First-principles data

Task: estimate the r2SCAN meta-GGA result for 121Sb Mössbauer spectroscopy of PtEuSb (#62).
Answer: signed quadrupole coupling constant (QCC) of Sb -3.67 mm/s and Vzz(Sb) 8.37 ×10²¹ V/m²